1. silicon carbide (#186), beryllium replacing silicon at the carbon-core 30° Shockley partial basal dislocation, 4H polytype, Burgers vector 1/3⟨1-100⟩, line along ⟨11-20⟩, glide plane (0001), core structure: glide set, with its core atoms paired along the line, one defect per 12.3 Å of line: DFT (r2SCAN) (remark: this method missed its lab check in Si) binding energy to the dislocation (positive = attractive) for a mid-gap Fermi level, charge state -1 at the core and -2 in the bulk 0.45 eV, binding energy to the dislocation in charge state 0 (positive = attractive) 1.45 eV, binding energy to the dislocation in charge state -1 (positive = attractive) 0.94 eV, binding energy to the dislocation in charge state -2 (positive = attractive) 0.15 eV